crystal & system & theory & remark & result \\
\hline
Si dangling bond back-bonded to three C atoms near the Al$_{2}$O$_{3}$/4H-SiC(0001) interface & 0.9 Å into the 4H-SiC from interface 1, the Si face, (0001), of 4H-SiC against Al2O3, total charge -1, reaction: among the atoms of Si-H + H in a bond of the channel, a step that breaks C-H, Si-H, O-Al and Al-O and forms Si-C, Si-H, O-Al, Al-O, Al-H, Al-O, O-Al and Al-H & HISS & one path at one site in one model; a more direct path may be much lower; more than one step, with one saddle converged; not checked against measurements & forward activation energy 1.20 eV; reverse barrier 3.80 eV \\
regular Hf–O bond near the HfO$_{2}$/Si(001) interface & 1.7 Å into the amorphous HfO2 from interface 1, the upper (001) face of Si against HfO2, total charge 0, reaction: among the atoms of Hf-O + HF, a step that breaks Si-O, O-Hf, O-H and Hf-F and forms Si-F, O-H and O-Hf & r2SCAN meta-GGA & one path at one site in one model; a more direct path may be much lower; an end point may not be fully relaxed; not checked against measurements & forward activation energy 2.43 eV; reverse barrier 0.94 eV \\
vacant O site near the interface of SiO$_{2}$ on the (110) surface of Si$_{0.75}$Ge$_{0.25}$ strained to Si & 0.1 Å into the Si0.75Ge0.25 from interface 1, total charge 0, reaction: Si-Si + H2O → Si-OH + H-Si & HSE06 hybrid DFT & one path at one site in one model; an end point may not be fully relaxed; not checked against measurements & forward activation energy 1.49 eV; reverse barrier 2.01 eV; energy difference between final and initial states, E$_{f}$ − E$_{i}$ -0.51 eV \\
O dangling bond (backed by one Si) near the interface of SiO$_{2}$ on Si$_{0.5}$Ge$_{0.5}$(001) strained to Si & 5.3 Å into the amorphous SiO2 from interface 1, total charge 0, reaction: O-H → bare O + H on a nearby anion & HSE06 hybrid DFT & one path at one site in one model; not checked against measurements & forward activation energy 2.92 eV; reverse barrier 0.44 eV; energy difference between final and initial states, E$_{f}$ − E$_{i}$ 2.47 eV \\